At the r2SCAN level, SrGe4O9 (P321) shows an elongation of the Wulff shape of 1, a degree of flatness of the equilibrium particle shape of 1.39, a surface area fraction of the dominant form on the equilibrium crystal shape of 83 %, a mean surface energy of the equilibrium morphology of 0.913 J/m^2, a formation energy at a particle size of 5 nm of -1.979 eV atom⁻¹ and a Wulff shape sphericity Ψ of 0.90.
According to r2SCAN+rVV10, MgGa2SnAs4 (I-42m) has an elongation of the Wulff shape of 1, a degree of flatness of the equilibrium particle shape of 1.011, a surface area fraction of the dominant form on the equilibrium crystal shape of 42 %, a mean surface energy of the equilibrium morphology of 0.81 J/m^2, a formation energy at a particle size of 5 nm of -0.238 eV atom⁻¹ and a Wulff shape sphericity Ψ of 0.94.
At the r2SCAN+rVV10 level, Mg3ZnSe4 (P-43m) shows an elongation of the Wulff shape of 1, a degree of flatness of the equilibrium particle shape of 1, a surface area fraction of the dominant form on the equilibrium crystal shape of 100 %, a mean surface energy of the equilibrium morphology of 0.61 J/m^2, a formation energy at a particle size of 5 nm of -1.155 eV atom⁻¹ and a Wulff shape sphericity Ψ of 0.905.
According to r2SCAN, NiCaF5 (C2/c) has an elongation of the Wulff shape of 1.05, a degree of flatness of the equilibrium particle shape of 1.19, a mean surface energy of the equilibrium morphology of 0.522 J/m^2, a formation energy at a particle size of 5 nm of -2.841 eV atom⁻¹ and a Wulff shape sphericity Ψ of 0.87.